DFT results

the reaction AlHF2* → AlHF* + F* on Al-terminated RuAl(100) was studied in harmonic transition-state theory on rev-vdW-DF2 (remark: this method missed its lab check on barriers), where its log10 of the forward rate constant in s⁻¹ (200 °C) equals 3.4, its log10 of the forward rate constant in s⁻¹ (300 °C) equals 5.1, its log10 of the forward rate constant in s⁻¹ (400 °C) equals 6.2, its log10 of the backward rate constant in s⁻¹ (300 °C, per site at unit coverages) equals 8.6 and its log10 of the reaction probability per collision from the gas (300 °C) equals 0.0.